DFT results

Calculations on rhombohedral NiCO₃ (R3̄c, #167) with B3LYP yield a calculated direct band gap of 5.19 eV, a crystallographic density Dx of 4.25 g/cc and a decomposition energy ΔEd (compound minus competing phases) of -104 meV/atom. Measurements on it find a density of 4.389 g/cm³ (rhombohedral).
With r2SCAN+rVV10, we obtain for tetragonal CdBeGe₂As₄ (I4̄2m, #121) an atomic volume of 22.1 Å³/atom.
With r²SCAN, we obtain for La6HfO12 (R-3) a largest site-resolved magnetic moment of 0.29 μB, a μ0M of 0.08 T, an abs(P(EF)) of 99 % and a FM stabilisation energy against the most favourable competing order of 13 meV per magnetic atom.
Calculations on TmMn2O5 (Pbam) (gap: HSE06, wavelength: 193, period: 100, width: 30, height: 100) with r2SCAN with the gap of HSE06, with independent particles yield a 193 nm refractive index (RI) of the film of 2.27 and an imaginary part of the film's refractive index at 193 nm of 1.26.
Calculations on pyroxene-type GaBiO₃ with Meep, on r2SCAN with the gap of HSE06 yield a flat-lens zone efficiency at λ = 532 nm of 38.4 %.
With Eliashberg theory (on r2SCAN's linear response, with PBEsol's spin-orbit correction), we obtain for ScZr2Sb (Cmcm) a Sommerfeld coefficient γ (r2SCAN, SOC-corrected where applicable) of 11.86 mJ/(mol K²), a Tc (anisotropic Eliashberg, r2SCAN, any SOC correction included) of 0.5 K, an electron-phonon interaction constant λ of 0.42, a r2SCAN superconducting transition temperature from isotropic Eliashberg theory including any spin-orbit correction of 0.4 K, a defect-free London length λL calculated with r2SCAN, including the spin-orbit correction if any of 90 nm and a coherence length ξ of the defect-free superconductor from r2SCAN, with any correction for spin-orbit interaction of 624 nm.
With r2SCAN+U, we obtain for Cu3O2(BO3) (P21/c) a calculated direct band gap of 0.28 eV.
Calculations on Zn3(AsO4)2 (P21/c) with HSE yield a calculated band-gap energy of 4.19 eV.
With r2SCANh, we obtain for Ba2Ti6O11N2 (Cm) a formation enthalpy of -3.13 eV per atom.
Calculations on tetragonal AgSc₃O (I4/mcm, #140) with r2SCAN+rVV10 yield a crystallographic density Dx of 5.14 g/cc, a decomposition energy ΔEd (compound minus competing phases) of -82 meV/atom, an atomisation energy per atom of 5.24 eV per atom and a Fermi-level density of states of 0.27 per eV per atom.
Calculations on zircon-type VBiO₄ with r2SCAN+rVV10 yield a calculated band-gap energy of 2.80 eV.
With r²SCAN, we obtain for monoclinic RuSc₅ (C2/m, #12) a signed spin polarisation of the current (majority +, minority −) of 0.00 %, a lowest intraband plasma frequency over all polarization directions of 1.61 eV, a largest plasma energy ħω_p along any direction of 2.16 eV, a ρλ product of 29.3 10⁻¹⁶ Ω m², a ρλ along the best axis of 24.3 10⁻¹⁶ Ω m² and a ρλ figure of merit along the least favorable axis of 36.1 10⁻¹⁶ Ω m².
Calculations on tetragonal Mg₂BaF₆ (P4/mmm, #123) with r²SCAN yield a clamped-ion permittivity ε∞ computed with the r2SCAN functional of 2.05.
Calculations on Fe3PaO8 (Cmmm) with r2SCAN+U yield a formation enthalpy of -2.06 eV per atom.
With linear response in r2SCAN, we obtain for tetragonal AlPdCaSi₂ (I4̄m2, #119) an electron-phonon interaction constant λ of 0.28.
With HSE, we obtain for Ag2Ga2TeS3 (C2) a calculated direct band gap of 1.95 eV.